Simulation summary

| formula | case | functional | remark | result |
|---|---|---|---|---|
| otherwise H-saturated Si(110) surface | band of the bend of SiH bonded to three Si (4 modes per cell) at the reacting site after the step SbH3(g) → SbH2* + H* (at two bonded surface atoms (bare Si and bare Si)), cell area 1.3 nm² | PBEsol | not checked against measurements; the product may have lower forms; rough, from few k-points | infrared intensity (per cell, summed over both in-plane directions) 1100 km/mol |
| low-cristobalite SiO2(101) (single-silanol coverage: 4.9 nm⁻²) | band of the bend of CH bonded to two C and Ru (mixed with the Si-O stretch of OH bonded to Ru and Si; the 5th highest in wavenumber of 5 such; 7 modes per cell) at the reacting site after the step O-H* + RuCp2 → O-Ru(C5H5)* + CpH, cell area 1.6 nm² | rev-vdW-DF2 | not checked against measurements; the product may have lower forms | infrared intensity (per cell, field normal to the surface) 91 km/mol |
| bare β-Si3N4(0001) | band of the N-C stretch of CH2 bonded to C and N (mixed with the rock of CH3 bonded to C; the 3rd highest in wavenumber of 3 such; one mode per cell) at the reacting site after the step Hf(NEtMe)4 → Hf(NEtMe)3* + NEtMe*, 1.5 nm² cell | rev-vdW-DF2 | not checked against measurements; the product may have lower forms | infrared intensity (per cell, field normal to the surface) 2.8 km/mol |
| hydroxylated (-111) surface of monoclinic HfO2 with 2.3 terminal OH/nm² and 2.3 bridging OH/nm² | band of the twist of CH2 bonded to C and S (mixed with the rock of CH3 bonded to C; wag of CH2 bonded to C and S; one mode per cell) at the reacting site after the step OH* + EtSH → SEt* + H2O, cell area 1.3 nm² | rev-vdW-DF2 | not checked against measurements; the product may have lower forms | infrared intensity (per cell, field normal to the surface) 0.8 km/mol |
| surface-hydroxylated α-Al2O3(0001) with bridge-bonded OH at an areal density of 15.3 nm⁻² | band of the O-H stretch of OH bonded to two Al (the higher in wavenumber of 2 such; 3 modes per cell) at the reacting site before the step O-H* + SiMe3(NMe2) → O-SiMe3* + HNMe2, cell area 1.4 nm² | rev-vdW-DF2 | not checked against measurements | infrared intensity (per cell, field normal to the surface) 30 km/mol |